Calculated properties

With DFT-PBEsol, we obtain for TiSi in Cmmm, orthorhombic (remark: doubtful: a label or description may not fit the structure that was computed) a volume of 14.2 Å³/atom.

Calculations on V_Ag^0 (2-fold site) in Ag3SbF12 in P-1, triclinic (32 atoms/cell) with GW (G0W0@r2SCAN) (remark: doubtful) yield a theoretical widest gap near the Fermi level of 1.336 eV and a theoretical gap between filled and empty levels of 1.336 eV.

Calculations on a sheet of ZrSn2S5Se in Cm (2 layers) with DFT (LDA) yield a cleavage energy of 0.21 J/m2.

With DFT-r2SCAN, we obtain for BaIrCu in C2/m, monoclinic a shortest distance between two atoms of 2.443 Å.

With HISS, we obtain for V_Ge^0 in Fe6Ge2P in P-62m, hexagonal (27 atoms/cell) a density of states within about 0.4 eV of the Fermi level of 0.291 states/eV per atom, a spin polarisation near the Fermi level of -7.08 %, a net spin moment of the cell of 46.92 μB and a largest spin moment on one atom of 2.994 μB.

With DD-PBE0, we obtain for v_V^0 in AgVF6 in P42/mcm, tetragonal (32 atoms/cell) (remark: doubtful) a theoretical widest gap near the Fermi level of 0.790 eV.

With DFT-r2SCAN, we obtain for Hg_Al in Ni5Al in P-62m, hexagonal (site fraction 1/6) (remark: doubtful) a net spin moment of the cell of 14.52 μB.

Calculations on Ti5Cu3 in Im-3m, cubic with EAM (force field) yield a bulk modulus of 106 GPa.

With DFT-PBEsol, we obtain for Sr_Ag^0 in Ba2SrAg2 in P4/mbm, tetragonal (relative to the pure elements, supercell of 30 atoms) a formation energy of 1.66 eV.

Calculations on Ag substituting for Tl in Li2Tl in Cmcm (1 in 12) with r2SCAN+SOC yield a density of states within about 0.4 eV of the Fermi level of 0.279 states/eV per atom.

With DFT-PBEsol, we obtain for S_P in ordered CdGe0.5Si0.5P2 in I-4, tetragonal (site fraction 1/20) a substitution energy of 0.17 eV.

With DFT-HSE06, we obtain for the (010) surface of Na2HgF4 in C2/m (5.1 Å film) an ionization potential of 6.75 eV.

With DFT-PBEsol, we obtain for the (001) surface of ScPdSi in Pnma (14.9 Å film) a density of states within about 0.2 eV of the Fermi level of 0.768 states/eV per atom.

With EAM (force field), we obtain for Ti2Co5Cu in I4/mmm, tetragonal a shear modulus (Hill average) of 52.06 GPa, a Young's modulus (Hill average) of 139.5 GPa, a highest zone-centre vibration of the computed cell of 337.3 cm⁻¹, a Poisson's ratio (Hill average) of 0.340, a longitudinal speed of sound in a polycrystal of 5.373 km/s and a transverse speed of sound in a polycrystal of 2.647 km/s.

With DFT-HSE06, we obtain for La4YCu5 in P4/mmm a density of states within about 0.4 eV of the Fermi level of 0.733 states/eV per atom.

Calculations on a (010)-oriented surface of Ba2SrSn2Sb4 in C2/m, monoclinic (8.0-Å-thick slab) with r2SCAN+rVV10 yield a work function of 3.42 eV.